With DFT-r2SCAN, we obtain for NaCa3Rh3H12 (R-3m) a mean atomic volume of 9.9 Å³ per atom.
Calculations on ZrCuSiAs (P4/nmm) with DFT-r2SCAN yield a resistivity ρ at 300 K of 17.8 uOhm cm.
Calculations on AgC2O2 (C2/m) with DFT-HSE06 yield a calculated band gap of 2.26 eV.
With r²SCAN+rVV10, we obtain for skutterudite Sn3Ir2Te3 a crystal density of 9.08 g/cm^3, an energy relative to competing phases of -74 meV per atom and a cohesive energy (E_coh) of 4.59 eV atom⁻¹.
Calculations on kotoite (Mg3(BO3)2) with DFT-r2SCAN yield an electron density-of-states effective mass of 0.46 m_e, a smallest principal value of the conduction-band effective mass tensor of 0.37 m_e, a m*e along the heaviest axis of 0.53 m_e, an interband spacing to the next-higher band at the electron band edge of 0.96 eV, a m*_DOS,h of 7.96 m_e and a minimum eigenvalue of the hole effective-mass tensor of 2.18 m_e.
Calculations on SrZrN2 (R-3m) with DFT-r2SCAN yield a maximum eigenvalue of the hole effective-mass tensor of 1.10 m_e, an energy separation to the next band at the valence band maximum of 0.00 eV, a smallest splitting between the lowest and next conduction bands near the conduction band minimum of 4.24 eV and a smallest separation ΔE_min to the next band for near-edge hole states of 0.00 eV.
With PBEsol against the same mixture, we obtain for SrPd2Ga2 (I4/mmm) (compare: mixture) a formation energy with respect to competing phases (PBEsol) of 38 meV per atom.
With DFT-r2SCAN, we obtain for Si2O3 (R-3c) a crystal density of 2.27 g/cm^3, an energy relative to competing phases of 133 meV per atom and a cohesive energy (E_coh) of 6.16 eV atom⁻¹.
Calculations on GeClF (P212121) with DFT-HSE06 yield a calculated smallest direct gap of 4.93 eV.
With DFT-PBEsol, we obtain for Nb5N7 (Immm) a crystal density of 6.74 g/cm^3 and an electronic DOS g(EF) of 0.29 per eV per atom.
With DFT-r2SCAN, we obtain for Au2Se (Pn-3m) a calculated Kane energy at the minimum direct band gap of 0.00 eV.
Calculations on WTeO6 (R-3) with DD-r²SCANH with spin-orbit coupling yield a calculated band gap of 3.92 eV.
Measurements on ZnSe (F-43m) find a band gap of 2.58 eV (298 K). With HSE06+D3, we obtain for ZnSe (P4/nmm) a calculated band gap of 2.39 eV.
Calculations on K2LuZn3Ge3 (P3m1) with DFT-r2SCAN yield a mean atomic volume of 24.6 Å³ per atom.
With r²SCAN, for the best-conducting or the mean polarisation, we obtain for LiSc2O3 (Immm) a threshold energy for interband transitions to give ε″ = 1 (most conductive or averaged polarisation) of 5.85 eV and a ħω_p of the lowest plasmon (most conductive polarisation or polarisation average) of 2.58 eV.
With DFT-r2SCAN, we obtain for RbY3Zn4Te2 (R3m) a crystal density of 5.34 g/cm^3, an energy relative to competing phases of 42 meV per atom, a cohesive energy (E_coh) of 3.25 eV atom⁻¹ and an electronic DOS g(EF) of 0.36 per eV per atom.